atomic H adsorbed on Al-terminated RuAl(100) precovered with 1.9 tmm per nm², 1.07 nm² cell, tmm: trimethylenemethane by optB88-vdW//rev-vdW-DF2 (remark: the same calculation in rev-vdW-DF2 missed its lab check on clean surfaces) => formation energy relative to H2(g) -0.24 eV, change in adsorbate binding energy from the clean surface (positive = weakened, negative = strengthened) 0.00 eV
TiN/W(110) interface with a thin melt-quenched TiN layer on bcc W, layer of 44 atoms per nm², mean of 2 samples, 114 Å² surface cell by DFT-r2SCAN (remark: not checked against measurements; a learned potential made the layer; so thin a layer can crystallize, which makes the result depend on the cell) => fraction of reflected electrons with conserved in-plane wavevector 0.33, fraction of electron reflection that is interband 0.38
LaNi2Si (R-3m) by DFT-PBEsol (remark: not checked against measurements) => aa component of the squared intraband plasma frequency, (ħω_p,aa)² 31.2 eV², (ħω_p,c)² 11.5 eV²
Ce-doped t-ZrO2 (P42/nmc) at 12.5% of cation sites, with dopants filling successive neighbouring cation planes perpendicular to the polar-phase b axis, stress-free, Zr28Ce4O64 cell by DFT-PBEsol (remark: not checked against measurements) => average high-frequency dielectric constant ε∞ 5.89
ZnO (P63mc) at a doping level of 1.2×10²¹ cm⁻³ (2.78% substitution of O by F), periodic array of neutral dopants, at the undoped r2SCAN lattice, no spin-orbit coupling by TASK on r2SCAN geometries (remark: the same calculation in HSE06 missed its lab check) => calculated energy gap change of the dopant-free host with an equal number of excess electrons in a homogeneous neutralizing background -0.068 eV, absorption-edge blueshift for the pristine host with as many added electrons and a uniform compensating background 1.225 eV, m*_opt (undoped host + jellium, same electron concentration) 0.458 m0, Drude plasma frequency of the pristine host with the same electron concentration and a uniform compensating background 1.88 eV
the reaction cyclo[CH2CHCHCHCHCH]* → C6H6* + H* on Si-terminated hexagonal MoSi2(10-11) by rev-vdW-DF2 (remark: this method missed its lab check) => Ea from the adsorbed reactant 0.93 eV
B32 NaTl, r2SCAN structure by r2SCAN + spin-orbit coupling (remark: the lattice has imaginary phonons at 295 K in one or more functionals) => G/A (ballistic) across (001) 0.0931 ×10¹⁵ S/m², G/A (ballistic) across (110) 0.0960 ×10¹⁵ S/m², G/A (ballistic) across (111) 0.0994 ×10¹⁵ S/m²
polar orthorhombic HfO2 (space group 29) with cation-site Pb at 9.38% and compensating O vacancies on 4.69% of the O sublattice, stress-free, one quasi-random Hf29Pb3O61 cell by DFT-r2SCAN (remark: not checked against measurements) => calculated band gap Eg (counting any defect levels) 3.37 eV
OH-terminated amorphous TiO2 (4.1 OH nm⁻²), reaction O-H* + Hf(NMe2)4 → O-Hf(NMe2)3* + HNMe2 (Hf(NMe2)4 = tetrakis(dimethylamido)hafnium) at a full inhibitor layer of butanethiol (bound by BuSH + OH* → C4H9S* + H2O; 2.7 per nm²), less one molecule per cell,, 1.46 nm² cell, gas at 10 Pa by transition-state theory on HSE06-D3(BJ)//r2SCAN+rVV10 (remark: not checked against measurements; from a constrained structure, not a true saddle; one patch of a glass that a learned potential made; the true top may be higher; with estimated vibrations) => Arrhenius Ea of the reaction from the adsorbed state at 250 °C 0.53 eV, decadic logarithm of the rate coefficient in s⁻¹ for reaction out of the adsorbed state at 250 °C 8.0, log10 of the reverse rate constant in s⁻¹ at 250 °C 3.2, log10 of the reactive sticking coefficient at 250 °C 0.0
SiCl3CH3 adsorbed on Si-terminated ZrSi2(021) (axes c < a < b) by detailed balance with unit sticking on rev-vdW-DF2 (remark: this method missed its lab check on binding energies) => base-10 logarithm of the desorption rate constant in s⁻¹ at 200 °C 12.4, base-10 logarithm of the desorption rate constant in s⁻¹ at 300 °C 12.9, base-10 logarithm of the desorption rate constant in s⁻¹ at 400 °C 13.3
Ta(110) under 3% of biaxial compression by DFT-PBEsol => vacuum work function 4.97 eV
AlN, Sn-on-Al substitution (Sn_Al), in its lowest form at each charge by DFT-r2SCAN (remark: not checked against measurements) => relaxation volume for q = -1, EF at the VBM 14.4 Å^3, charge-state -1 relaxation volume, Fermi level pinned to the conduction band edge 7.7 Å^3, rate of change of the formation energy with equibiaxial tensile strain in (001), charge -1, Fermi level at the top of the valence band -292 meV/%, linear coefficient of E_f(ε) for uniaxial stress in the [100] direction, ε > 0 in tension, charge state -1, εF at the VBM -104 meV/%
Sb substituting for Si at the coincidence interface of tetragonal MoSi2(110) with Si-terminated 3C-SiC(111), one solute atom per 0.71 nm², matched at 4:9 surface cells, rotated by 0.1°, SiC strained by -2% and -2.3% by DFT-r2SCAN (remark: not checked against measurements; an idealized interface, with no sites tried inside the SiC) => energy change on moving the solute from a substitutional site in bulk MoSi2 to the most stable segregation site -1.11 eV
adsorbate-free Rh(111), intact adsorbed acetic acid, coverage 1.01 per nm² by r2SCAN on r2SCAN+rVV10 geometries => work function of the adsorbate-covered surface 4.15 eV
the reaction CFO* → CF* + O* on Cu(111) by harmonic transition-state theory on optB88-vdW//rev-vdW-DF2 (remark: the same calculation in rev-vdW-DF2 missed its lab check on barriers) => 200 °C forward rate constant, log10(k/s⁻¹) -10.6, 300 °C forward rate constant, log10(k/s⁻¹) -6.6, 400 °C forward rate constant, log10(k/s⁻¹) -3.8, log10 of the reverse reaction rate per site in s⁻¹ at unit coverages and 300 °C 5.9
an adlayer of CH3O on N/Ti-terminated TiN(100), 1.07 nm² cell by RPBE//rev-vdW-DF2 (remark: not checked against measurements) => integral formation energy per adsorbate at 0.9 nm⁻² coverage, vs. CH4(g), H2O(g) and H2(g) 0.54 eV, integral formation energy per adsorbate at 1.9 nm⁻² coverage, vs. CH4(g), H2O(g) and H2(g) 0.53 eV, integral formation energy per adsorbate at 3.7 nm⁻² coverage, vs. CH4(g), H2O(g) and H2(g) 0.54 eV, integral formation energy per adsorbate at 5.6 nm⁻² coverage, vs. CH4(g), H2O(g) and H2(g) 0.60 eV, integral formation energy per adsorbate at 6.5 nm⁻² coverage, vs. CH4(g), H2O(g) and H2(g) 0.63 eV, integral formation energy per adsorbate at 8.4 nm⁻² coverage, vs. CH4(g), H2O(g) and H2(g) 0.77 eV
adsorbate-free Mo(110), Co atom (bonded to 7 C, and to 4 Mo of the surface) of intact adsorbed CoCp2, coverage 0.89 per nm² by PBEsol ΔSCF on r2SCAN+rVV10 geometries (remark: its lab check passed, but had no case like this; partly dissociated, with a bond stretched by over 18%; its calibration, in a metal, may not carry over; less sure for a transition metal in a compound) => Co 2p3/2 XPS peak position on a Fermi-referenced binding-energy scale calibrated with one measured line 778.58 eV
borophosphosilicate glass with a 3:2:14 molar ratio of boron to phosphorus to silicon (model composition Si28B6P4O75), reaction Si-O + HF → Si-F + H-O of one molecule with one Si-O bond, lowest found in a search over such bonds by r2SCAN on r2SCAN+rVV10 geometries (remark: the same calculation in r2SCAN+rVV10 missed its lab check on reaction energies; the glass is a bond-switching model) => reaction energy relative to the gas-phase molecule and the pristine glass (negative = exothermic) -0.62 eV
non-crystalline InGaZnO4, O atom (bonded to 1 In, 1 Ga and 2 Zn; 2.74 Å from the defect) at an O vacancy holding two H (charge 0; as two H on metals; the missing O was bonded to 1 Ga and 2 Zn; nearest metals Zn at 1.5 Å, Zn at 2.7 Å, Zn at 2.8 Å, Zn at 3.5 Å and Ga at 3.5 Å) by DFT-r2SCAN (remark: not checked against measurements; a learned potential made the glass; the structure isn't a minimum in HSE06; includes a lasting rearrangement of the glass; with the core hole its sign may differ) => O 1s XPS binding energy shift (initial-state approximation) referenced to the mean of all O sites in the defect-free film 0.55 eV, O 1s binding energy shift without final-state effects, relative to the same atom in the absence of the defect 0.02 eV
β-Si3N4(0001) with 6.0 NH2 and 6.0 NH per nm², reaction Hf-N-H* + Si2Cl6 → Hf-N-Si(SiCl3)Cl2* + HCl (next cycle's ligand exchange; following N-H* + HfCl4 → N-HfCl3* + HCl and then N-HfCl3* + NH3 → N-HfCl2(NH2)* + HCl and then N-HfCl2(NH2)* + NH3 → N-HfCl(NH2)2* + HCl and then N-HfCl(NH2)2* + NH3 → N-Hf(NH2)3* + HCl; the grafted Hf is bonded to one N and two NH2 of the surface; SiCl3 = trichlorosilyl), 1.50 nm² cell by r2SCAN+rVV10 => d(Si-N) of the new bond, product 1.65 Å
gas-phase reaction SiFCl3 → SiFCl2 + Cl by a collision-limit estimate on ωB97M(2)//PBE0-D3(BJ) (remark: not checked against measurements) => log10 of the upper-bound first-order rate constant (s⁻¹) in the high-pressure limit at 200 °C -34.2, log10 of the upper-bound first-order rate constant (s⁻¹) in the high-pressure limit at 300 °C -25.1, log10 of the upper-bound first-order rate constant (s⁻¹) in the high-pressure limit at 400 °C -18.8
gas-phase reaction W(NtBu)2(NMe2)2 → W(NtBu)2(NMe2) + NMe2 by r2SCAN-D4//PBE0-D3(BJ) (remark: not checked against measurements) => enthalpy of bond dissociation at 298 K 334.7 kJ/mol
Ir(111) surface with a 1/4 ML (2×2) oxygen overlayer in fcc hollow sites, Cl atom (bonded to Ir of the surface) of reacted Si2Cl6 (split into Cl2Si (on Ir and O), Cl3OSi (with O from the slab, on Ir) and Cl (on Ir)), coverage 0.98 per nm² by PBEsol ΔSCF on r2SCAN+rVV10 geometries (remark: its lab check passed, but had no case like this; other products may be lower) => Cl 2p3/2 XPS peak position on a Fermi-referenced binding-energy scale calibrated with one measured line 197.13 eV
P in place of Sc at the Al3Sc(111) / TaN(0001) (WC-type, N-terminated) coincidence interface, one solute atom per 0.87 nm², matched at 1:4 surface cells, rotated by 0°, TaN strained by -1.6% and -1.6% by RPBE (remark: the same calculation in r2SCAN missed its lab check; an idealized interface, with no sites tried inside the TaN; the conductor would break within itself first; the fracture surfaces are metastable) => change in ideal work of separation per segregant atom, Rice-Wang thermodynamic model, segregant on the Al3Sc fracture surface (negative if embrittling) -0.31 eV